formula & space group & system & functional & result \\
\hline
MnAlxMg1−xGe (x = 0.25) & P4/nmm & disordered solid solution & r2SCAN meta-GGA & mean nearest neighbour distances (Mn–Al) 2.81 Å; mean nearest neighbour distances (Mn–Mg) 2.95 Å; mean nearest neighbour distances (Al–Ge) 2.81 Å; mean nearest neighbour distances (Mg–Ge) 2.84 Å \\
BaMo0.5Zr0.5O3 & P4/mmm & random alloy & r2SCAN+U & mean nearest neighbour distances (Mo–O) 2.05 Å; mean nearest neighbour distances (Zr–O) 2.09 Å \\